Sn2Mo3O8 in R3m
functional: r2SCAN+rVV10
modulus of rigidity (G): 33.4 GPa
elastic modulus: 82.4 GPa

MgCd(BF4)F3 in P-3
functional: r2SCAN+rVV10
mass density: 3.68 g cm⁻³
cohesive energy Ec: 4.69 eV atom⁻¹

BiSrNa in P-62m, #189
functional: r2SCAN+rVV10
calculated bandgap energy: 0.8 eV

PbCdRh₄Gd₂ in P4/mmm, #123
functional: r2SCAN
total magnetic moment per atom: 1.8 μB per atom

SnCdAg₂Se₄ in Pmn2₁, #31, without spin polarization
functional: r2SCAN+rVV10
ΔEf: -0.4 eV atom⁻¹
experiment: SnCdAg2Se4 (orthorhombic, Cmc21): formation enthalpy -300.8 kJ/mol (298 K, EMF)

KCaBi in Pnma
functional: r2SCAN with spin-orbit coupling
r2SCAN spin splitting at the valence band maximum: 0.000 meV
r2SCAN Rashba coefficient αR at the valence band maximum: 0.00 eV Å
r²SCAN spin-splitting energy ΔE at the CBM: 0.000 meV
Rashba parameter at the conduction band minimum (r2SCAN): 0.00 eV Å
valley splitting at the valence band maximum (r2SCAN): 0.000 meV

AgK₂AsBr₆ in Fm-3m, #225
functional: r2SCAN+rVV10
ΔEf: -1.0 eV atom⁻¹

AcLiSe₂ in P3m1, #156
functional: r2SCAN+rVV10
mass density: 5.33 g cm⁻³
energy relative to competing phases: 104 meV/atom
cohesive energy Ec: 4.63 eV atom⁻¹